r2SCAN+rVV10 gives C10H12AgN3O6 (P-1, triclinic) a per-atom electron population of the occupied Ag(4d) states of 9.8, a VBM-referenced center of mass of the occupied Ag 4d partial DOS of -2.28 eV, a per-atom electron population of the occupied C(2p) states of 2.8, a VBM-referenced center of mass of the occupied C 2p partial DOS of -5.62 eV, a per-atom electron population of the occupied O(2p) states of 4.7 and a VBM-referenced center of mass of the occupied O 2p partial DOS of -4.63 eV.

r2SCAN meta-GGA predicts that VCo6Al5 (Cmmm) has a per-atom electron population of the occupied V(3d) states of 3.9, an EF-referenced center of mass of the occupied V 3d partial DOS of -2.77 eV, a per-atom electron population of the occupied Co(3d) states of 8.0, an EF-referenced center of mass of the occupied Co 3d partial DOS of -2.25 eV, a per-atom electron population of the occupied Al(3p) states of 2.4 and an EF-referenced center of mass of the occupied Al 3p partial DOS of -4.31 eV.

r2SCAN meta-GGA predicts that BaGeO3 (P-62m) has a per-atom electron population of the occupied Ba(5p) states of 5.9, a VBM-referenced center of mass of the occupied Ba 5p partial DOS of -10.27 eV, a per-atom electron population of the occupied Ge(4s) states of 0.6, a VBM-referenced center of mass of the occupied Ge 4s partial DOS of -6.53 eV, a per-atom electron population of the occupied Ge(4p) states of 1.0 and a VBM-referenced center of mass of the occupied Ge 4p partial DOS of -3.38 eV.

r2SCAN+U predicts that cesium lead copper fluoride (Cs2PbCuF6) (I4/mmm, tetragonal) has a per-atom electron population of the occupied Cs(5p) states of 5.9, a VBM-referenced center of mass of the occupied Cs 5p partial DOS of -6.56 eV, a per-atom electron population of the occupied Pb(6s) states of 1.9, a VBM-referenced center of mass of the occupied Pb 6s partial DOS of -5.34 eV, a per-atom electron population of the occupied Pb(6p) states of 0.7 and a VBM-referenced center of mass of the occupied Pb 6p partial DOS of -4.44 eV.

r2SCAN meta-GGA gives Zr2MnB2 (P4/mbm) a per-atom electron population of the occupied Zr(4d) states of 3.0, an EF-referenced center of mass of the occupied Zr 4d partial DOS of -2.42 eV, a per-atom electron population of the occupied Mn(3d) states of 5.6, an EF-referenced center of mass of the occupied Mn 3d partial DOS of -2.59 eV, a per-atom electron population of the occupied B(2p) states of 2.6 and an EF-referenced center of mass of the occupied B 2p partial DOS of -2.85 eV.

r2SCAN meta-GGA gives La6Ag3N (P21/c) a per-atom electron population of the occupied La(5d) states of 2.1, an EF-referenced center of mass of the occupied La 5d partial DOS of -1.44 eV, a per-atom electron population of the occupied La(4f) states of 0.1, an EF-referenced center of mass of the occupied La 4f partial DOS of -1.67 eV, a per-atom electron population of the occupied Ag(4d) states of 9.7 and an EF-referenced center of mass of the occupied Ag 4d partial DOS of -5.26 eV.

r2SCAN meta-GGA predicts that ZrNiPt2 (P4/mmm) has a per-atom electron population of the occupied Zr(4d) states of 3.0, an EF-referenced center of mass of the occupied Zr 4d partial DOS of -4.34 eV, a per-atom electron population of the occupied Ni(3d) states of 8.9, an EF-referenced center of mass of the occupied Ni 3d partial DOS of -2.28 eV, a per-atom electron population of the occupied Pt(5d) states of 8.9 and an EF-referenced center of mass of the occupied Pt 5d partial DOS of -4.61 eV.

r2SCAN meta-GGA gives Ra2HIO6 (Cm, monoclinic) a per-atom electron population of the occupied H(1s) states of 0.3, a VBM-referenced center of mass of the occupied H 1s partial DOS of -6.31 eV, a per-atom electron population of the occupied I(5p) states of 1.5, a VBM-referenced center of mass of the occupied I 5p partial DOS of -5.45 eV, a per-atom electron population of the occupied O(2p) states of 5.1 and a VBM-referenced center of mass of the occupied O 2p partial DOS of -1.95 eV.

r2SCAN meta-GGA predicts that Sn (I4_1/amd, tetragonal) has a per-atom electron population of the occupied Sn(5s) states of 1.6, an EF-referenced center of mass of the occupied Sn 5s partial DOS of -6.88 eV, a per-atom electron population of the occupied Sn(5p) states of 2.4 and an EF-referenced center of mass of the occupied Sn 5p partial DOS of -3.23 eV.

r2SCAN+rVV10 predicts that gold indium selenide (AuIn2Se) (Cmc2_1, orthorhombic) has a per-atom electron population of the occupied Au(5d) states of 9.6, an EF-referenced center of mass of the occupied Au 5d partial DOS of -4.97 eV, a per-atom electron population of the occupied In(5s) states of 1.3, an EF-referenced center of mass of the occupied In 5s partial DOS of -5.16 eV, a per-atom electron population of the occupied In(5p) states of 1.7 and a per-atom electron population of the occupied Se(4p) states of 4.5.

r2SCAN+rVV10 gives PbAtBr2 (C2/m) a per-atom electron population of the occupied Pb(6s) states of 2.0, a VBM-referenced center of mass of the occupied Pb 6s partial DOS of -7.25 eV, a per-atom electron population of the occupied Pb(6p) states of 1.4, a per-atom electron population of the occupied At(6p) states of 4.9, a VBM-referenced center of mass of the occupied At 6p partial DOS of -1.88 eV and a per-atom electron population of the occupied Br(4p) states of 5.4.

r2SCAN meta-GGA predicts that Mo2NiRh intermetallic (Pmmn, orthorhombic) has a per-atom electron population of the occupied Mo(4d) states of 5.2, an EF-referenced center of mass of the occupied Mo 4d partial DOS of -2.72 eV, a per-atom electron population of the occupied Ni(3d) states of 8.7, an EF-referenced center of mass of the occupied Ni 3d partial DOS of -2.20 eV, a per-atom electron population of the occupied Rh(4d) states of 8.1 and an EF-referenced center of mass of the occupied Rh 4d partial DOS of -3.42 eV.

r2SCAN meta-GGA gives TiFeNiPt intermetallic (Pmmm, orthorhombic) a per-atom electron population of the occupied Ti(3d) states of 2.9, an EF-referenced center of mass of the occupied Ti 3d partial DOS of -2.74 eV, a per-atom electron population of the occupied Fe(3d) states of 6.7, an EF-referenced center of mass of the occupied Fe 3d partial DOS of -2.88 eV, a per-atom electron population of the occupied Ni(3d) states of 8.8 and an EF-referenced center of mass of the occupied Ni 3d partial DOS of -2.27 eV.

r2SCAN meta-GGA gives La6CoRhPt2 (R3) a per-atom electron population of the occupied Rh(4d) states of 8.4, an EF-referenced center of mass of the occupied Rh 4d partial DOS of -2.54 eV, a per-atom electron population of the occupied Pt(5d) states of 8.9 and an EF-referenced center of mass of the occupied Pt 5d partial DOS of -3.90 eV.

r2SCAN meta-GGA predicts that CoGa4 (R-3m) has a per-atom electron population of the occupied Co(3d) states of 8.0, an EF-referenced center of mass of the occupied Co 3d partial DOS of -1.66 eV, a per-atom electron population of the occupied Ga(4s) states of 1.1, an EF-referenced center of mass of the occupied Ga 4s partial DOS of -6.22 eV, a per-atom electron population of the occupied Ga(4p) states of 2.0 and an EF-referenced center of mass of the occupied Ga 4p partial DOS of -3.57 eV.

r2SCAN meta-GGA gives yttrium vanadium manganese germanide (YVMnGe2) (I-4m2, tetragonal) a per-atom electron population of the occupied Ge(4s) states of 1.4, an EF-referenced center of mass of the occupied Ge 4s partial DOS of -9.32 eV, a per-atom electron population of the occupied Ge(4p) states of 3.2 and an EF-referenced center of mass of the occupied Ge 4p partial DOS of -3.20 eV.